At the vdW-DF2 level, SiH4/Cu(100), clean surface (molecular adsorption, coverage 0.99 nm⁻²) (remark: the same calculation in r2SCAN+rVV10 missed its lab check; at best metastable, as a reacted form is lower in r2SCAN+rVV10) shows an adsorbate binding energy E_b (more negative = stronger binding) of -0.19 eV. According to rev-vdW-DF2, CH2NC/β-Mo2N(001) (mixed Mo/N termination) (remark: this method missed its lab check; the program warned about an electronic state) has a formation energy taking CH4(g), NH3(g) and H2(g) as reference states of 1.86 eV. At the ωB97M-V/SMD//B3LYP-D4 with no outer waters level, the aqueous conversion of [Sc(C2H5O7P2)(OH)(H2O)3]⁻ (distorted octahedral, singlet, ligand bound by 2 phosphoryl O, protonated at alcohol O and phosphoryl O) to [Sc(C2H5O7P2)(OH)(H2O)2]⁻ (octahedral, singlet, ligand bound by 3 phosphoryl O, protonated at alcohol O and phosphoryl O) (balanced by liquid water; ligand, in any protonation state: 1-hydroxyethane-1,1-diphosphonate) (remark: not checked against measurements) shows a standard free energy change ΔG° at 25 °C of 10.2 kJ mol⁻¹. At the r2SCAN molecular dynamics level, a recoiling O atom in MgO (space group Fm-3m) (bonded to 6 Mg, 184-atom cell at 0 K, kicked along [0.59 -0.85 -1], 46° from pointing at a bonded neighbour, on a line that passes 0.8 Å from the Mg atom 3.5 Å ahead) shows a greatest distance of the primary recoil atom from its original site for an initial kinetic energy of 11.9 eV of 1.58 Å, a greatest distance of the primary recoil atom from its original site for an initial kinetic energy of 14.3 eV of 1.79 Å, a greatest distance of the primary recoil atom from its original site for an initial kinetic energy of 17.2 eV of 2.00 Å, a greatest distance of the primary recoil atom from its original site for an initial kinetic energy of 20.6 eV of 2.22 Å, a greatest distance of the primary recoil atom from its original site for an initial kinetic energy of 24.8 eV of 2.42 Å and a greatest distance of the primary recoil atom from its original site for an initial kinetic energy of 29.7 eV of 2.74 Å. According to rev-vdW-DF2, CHOH* dissociation into CH* and OH* on the Co/Si-terminated CoSi2(110) surface (remark: not checked against measurements) has a ΔE_rxn (species adsorbed separately) of -1.31 eV. At the r2SCAN meta-GGA level, C on O's site next to Zr on Ga's site in β-Ga2O3 (space group C2/m) (charge -1, at a 6-fold site of Ga and a 4-fold site of O, C1 symmetry) shows a ⟨d(C–Ga)⟩ over 2 Ga neighbors of the defect C of 1.892 Å and a net μ_spin of 0 μ_B. According to transition-state theory on ωB97M-V//r2SCAN+rVV10, RuO4 adsorbed on native oxide of molybdenum, modeled as amorphous MoO3 with 4.1 OH per nm² (1.46 nm² surface unit cell, gas-phase pressure of 10 Pa) (remark: not checked against measurements; one patch of a glass that a learned potential made) has a log10 of the equilibrium site occupancy (fraction of sites) by the intact molecule at 250 °C, neglecting reactions of -7.4. At the PBEsol on HSE06 geometries level, a Si dangling bond (backed by three C) (charge 0; spin moment 1 μB; 0.7 Å into the 4H-SiC from the interface at the Si face (0001) of 4H-SiC; nearest its centre are Si at 0.0 Å, C at 1.9 Å and C at 1.9 Å) in a stack of SiO2 on the {0001} faces of 4H-SiC (structural model 3) (remark: atoms' shifts narrowly missed their lab check; one small model of the interface) shows a defect-induced initial-state O 1s CLS of a single atom at 3.3 Å from the centre of the defect of 0.01 eV, a defect-induced initial-state O 1s CLS of a single atom at 3.4 Å from the centre of the defect of 0.00 eV and a defect-induced C 1s core-level binding energy shift (initial-state approximation, mean of 2 atoms at 3.6 Å from the defect centre) of 0.01 eV. At the PBE0-D3(BJ)//ωB97X-D3(BJ) level, the polar dissociation of an isolated CrOF2 molecule to CrF2⁺ and O⁻ by electron impact (remark: not checked against measurements) shows a thermodynamic threshold (T = 0 K) of 13.00 eV. According to DFT (PBEsol), wurtzite GaN with Si on 12.5% of the cation sites and compensating vacancies on 4.17% of the cation sites (stress-free, one quasi-random Ga40Si6N48 cell, uniform polarization reversal through the layered hexagonal structure) (remark: not checked against measurements) has a ferroelectric switching energy barrier of 409.1 meV per formula unit, a relative energy of the reversed state (initial state = 0, dopants not redistributed) of 8.3 meV per formula unit and a half the switched polarization along c of 136.5 μC/cm². At the r2SCAN meta-GGA level, a TiN(001)/a-Al2O3/TiN(001) MIM stack with an additional O areal density of 5.2 nm⁻² (heterointerface 2) (remark: one small model of the interface; the same calculation in HSE06 failed its lab check on electron barriers) shows a barrier for holes between the metal Fermi level and the oxide valence band edge of 2.39 eV. At the RPBE on r2SCAN geometries level, an additional aluminum atom in the amorphous TiB2 matrix (seeded in the largest open-volume sites and relaxed, site-averaged) (remark: not checked against measurements; a learned potential made the glass; the glass settled further at some sites) shows a solution energy relative to bulk Al of -0.08 eV. According to PBEsol + transition-state theory with r2SCAN vibrations, Ni on Al's site paired with one Al vacancy in Ni5Al3 (space group Cmmm) (with the a axis shorter than b) (remark: the same calculation in r2SCAN missed its lab check on diffusion in compounds; a lower path may exist; a lower form of the defect may exist) has a log10 of the defect diffusion coefficient along the b axis in cm²/s at 300 °C of -19.2. At the PW6B95-D3(BJ)//ωB97X-D3(BJ) level, the encounter complex of BBr3 and SiH2 preceding the gas-phase insertion that yields BBr2SiH2Br (in the singlet electronic state) (remark: not checked against measurements) shows a ΔH(298 K) relative to separated reactants of -105.0 kJ mol⁻¹. According to HSE06 hybrid DFT, the zinc–hydrogen complex (Zn_Al–H_i) in wurtzite aluminum nitride (space group P63mc, hexagonal) (lowest-energy configuration for each charge state) (remark: not checked against measurements) has a thermodynamic transition level ε(+1/0) relative to the valence band maximum at a hydrostatic volumetric strain of -1.5% of 0.083 eV, a thermodynamic transition level ε(+1/0) relative to the valence band maximum at a hydrostatic volumetric strain of +1.5% of 0.101 eV, a defect level E(+1/0) − E_v, (001) biaxial strain of -2% of 0.298 eV, a defect level E(+1/0) − E_v in the most stable orientation, uniaxially stressed along [100] to -1% strain of 0.160 eV and a defect level E(+1/0) − E_v in the most stable orientation, uniaxially stressed along [100] to +1% strain of 0.093 eV. At the HSE06+rVV10 on r2SCAN+rVV10 geometries level, one In atom on free-standing monolayer 1H-MoSe2 with one Se vacancy in the upper face (where it lands from above, in a periodic sheet of 80 atoms) shows a highest occupied level relative to vacuum on the atom side of -5.39 eV and an absolute LUMO level on the vacuum scale, atom side of -4.23 eV. At the PBEsol ΔSCF on r2SCAN+rVV10 geometries level, a C atom (in C4H12N2Sn; bonded to 3 H and N; one of 4 alike) of reacted Sn(NMe2)4 (split into C4H12N2Sn (on Mo) and 2 × C2H6N (on Mo)) on bare Mo(110) (coverage 0.89 per nm²) (remark: its lab check passed, but had no case like this; other products may be lower; the hole is probably overscreened in this small cell; a charge-transfer final state, so the main line may lie higher) shows a C 1s core-electron binding energy (CEBE) from E_F on a scale anchored to one measured line of 286.07 eV. According to HISS, Cl_O in amorphous In-Ga-Zn-O (In:Ga:Zn = 4:1:1) (at the oxygen site with four indium nearest neighbours at 2.12, 2.15, 2.17 and 2.20 Å prior to defect formation) (remark: a learned potential made the glass; not checked against measurements; one site in one model) has a V_O filling energy per ½Cl2 (charge 0 vacant, +1 occupied, ε_F at the CBM, negative if energy is released) of -1.89 eV and a V_O filling energy per ½Cl2 (charge +2 vacant, +1 occupied, ε_F at the CBM, negative if energy is released) of -0.86 eV. At the r2SCAN meta-GGA level, the Σ31 (7-32)[11-2] symmetric tilt grain boundary in rock-salt TiN (remark: not checked against measurements) shows a GB energy of 2.678 J m⁻² and an excess volume per unit interface area of 0.61 Å. According to r2SCAN meta-GGA, Hf5Ir3 (space group P63/mcm, hexagonal) has an a-axis lattice constant of 7.943 Å and a lattice constant c of 5.503 Å. At the RPBE//rev-vdW-DF2 level, the reaction CH3CH2CH2CH* → CH3CH2CH2C* + H* on Co/Si-terminated CoSi(100) (remark: not checked against measurements) shows a ΔE_rxn (species adsorbed separately) of 0.52 eV. According to HSE06 on r2SCAN geometries, an O atom (bonded to 2 In and 2 Ga; 2.71 Å from the defect) at interstitial H (charge +1; as a hydroxyl; nearest metals Ga at 2.5 Å, Ga at 2.6 Å, In at 2.7 Å, In at 3.0 Å and In at 3.0 Å) in a-In-Ga-O (cation ratio In:Ga = 1:1) (remark: such values missed their lab check; a learned potential made the glass; the sign means little, as η is near 1) has a ¹⁷O quadrupole coupling constant (C_Q) of -2.96 MHz. According to PBEsol on rescaled RPBE geometries, vacancy-trapped nitrogen in Ni (nickel) (space group Fm-3m, cubic) (FM, with equilibrium vacancies, at 1 bar N2, compound formation neglected) (remark: not checked against measurements) has a base-10 logarithm of the solid solubility of nitrogen at 100 °C in atoms per matrix atom of -25.9, a base-10 logarithm of the solid solubility of nitrogen at 400 °C in atoms per matrix atom of -16.0 and a base-10 logarithm of the solid solubility of nitrogen at 800 °C in atoms per matrix atom of -11.4. According to RPBE + Boltzmann transport with electron-phonon scattering, MgNi2Sn (space group Fm-3m, cubic) (remark: the same calculation in r2SCAN missed its lab check) has a phonon-limited electrical resistivity at 295 K of 9.72 μΩ cm and an electron mean free path at 295 K, ρλ/ρ_ph of 8.75 nm.